With HSE06, we obtain for the Cl–Li complex (Cl_O–Li_Ga) in β-Ga2O3 (remark: the host may rearrange around Cl_O–Li_Ga(+2)) an association energy (Fermi level at the host's own trapped hole's level, isolated defects minus complex) of 0.84 eV. Calculations on the F–H complex (F_i–H_i) in m-HfO2 with HSE06 (remark: F_i–H_i can rearrange into a lower defect; F_i can rearrange into a lower defect) yield an association energy ((F_i–H_i)[0] formed from F_i[-] + H_i[+], isolated defects minus complex) of 0.70 eV and an association energy ((F_i–H_i)[2-] formed from F_i[-] + H_i[-], isolated defects minus complex) of -0.08 eV. Calculations on the As–vacancy complex (As_Si–V_Si) in zinc-blende Si0.5Ge0.5 [F-43m, #216] (long-range-ordered alloy) with r2SCAN (remark: As_Si–v_Si(-1) can rearrange into a lower defect) yield an association energy ((As_Si–V_Si)[-] formed from As_Si[+] + V_Si[2-], isolated defects minus complex) of 0.75 eV. Calculations on the P–vacancy complex (P_Ge–V_Ge) in α-quartz GeO2 [P3121, #152] with HSE06 (remark: the host may rearrange around P_Ge–v_Ge(+1); P_Ge–v_Ge can rearrange into a lower defect; v_Ge can rearrange into a lower defect) yield an association energy ((P_Ge–V_Ge)[+] formed from P_Ge[+] + V_Ge[0], isolated defects minus complex) of 1.27 eV. Calculations on a zinc divacancy (V_Zn–V_Zn) in monoclinic Ga1 In1 O4 Zn1 [P2/m, #10] (long-range-ordered alloy) with r2SCAN (remark: v_Zn–v_Zn can rearrange into a lower defect) yield an association energy ((V_Zn–V_Zn)[3-] formed from V_Zn[2-] + V_Zn[-], isolated defects minus complex) of -0.44 eV. With r2SCAN, we obtain for the Mg–Nb complex (Mg_Zr–Nb_Zr) in monoclinic ZrO2 (remark: the host may rearrange around Mg_Zr–Nb_Zr(+1)) an association energy ((Mg_Zr–Nb_Zr)[+] formed from Mg_Zr[0] + Nb_Zr[+], isolated defects minus complex) of 0.13 eV. Calculations on the F–H complex (F_O–H_i) in α-quartz SiO2 with HSE06 yield an association energy ((F_O–H_i)[2+] formed from F_O[+] + H_i[+], isolated defects minus complex) of -0.65 eV, an association energy ((F_O–H_i)[0] formed from F_O[+] + H_i[-], isolated defects minus complex) of 3.65 eV and an association energy ((F_O–H_i)[2-] formed from F_O[-] + H_i[-], isolated defects minus complex) of -0.55 eV. With r2SCAN, we obtain for the S–Si complex (S_As–Si_As) in As1 Ga1 an association energy ((S_As–Si_As)[0] formed from S_As[+] + Si_As[-], isolated defects minus complex) of 0.29 eV. Calculations on Ge on Si's site next to interstitial Fe in diamond cubic Si [Fd-3m] with HSE06 yield an association energy (Fermi energy at the valence band edge, isolated defects minus complex) of -0.01 eV, an association energy (Fermi energy at mid-gap, isolated defects minus complex) of -0.01 eV, an association energy (Fermi energy at the conduction band edge, isolated defects minus complex) of -0.04 eV and an association energy (neutral pair from neutral constituents, isolated defects minus complex) of -0.04 eV. Calculations on the Sr–Y complex (Sr_Hf–Y_Hf) in monoclinic ordered Hf0.5Zr0.5O2 [Pc, #7] (long-range-ordered alloy) with HSE06 (remark: the host may rearrange around Sr_Hf(+1)) yield an association energy ((Sr_Hf–Y_Hf)[0] formed from Sr_Hf[+] + Y_Hf[-], isolated defects minus complex) of 0.34 eV. With r2SCAN, we obtain for the Cl–Cl complex (Cl_O–Cl_O) in O1 Zn1 an association energy ((Cl_O–Cl_O)[2+] formed from Cl_O[+] + Cl_O[+], isolated defects minus complex) of -0.47 eV. Calculations on Li on Ga's site next to Mg on Ga's site in wurtzite GaN [P63mc] with HSE06 (remark: the host may rearrange around Li_Ga–Mg_Ga(0)) yield an association energy (neutral pair from neutral constituents, isolated defects minus complex) of 0.86 eV.